At the HSE level, CaTi2SnO6 [Pmn21] shows a calculated min. direct gap of 2.17 eV, a calculated electronic band gap E_g with SOC included of 2.17 eV, a calculated density of 4.89 g cm⁻³ and an energy relative to the most stable decomposition products of 111 meV atom⁻¹. According to r²SCAN, rhombohedral RbZn4P3 [R-3m] has a G-modulus of 35 GPa and an E-modulus of 87 GPa. At the r²SCAN level, Mg2Ga2Se5 [P-3m1] shows a calculated density of 4.51 g cm⁻³, an energy relative to the most stable decomposition products of 14 meV atom⁻¹ and an atomisation energy per atom of 3.46 eV/atom. According to r²SCAN, Na2CuTaSe4 [Fddd] has an electronic contribution to the dielectric constant from r2SCAN of 5.17.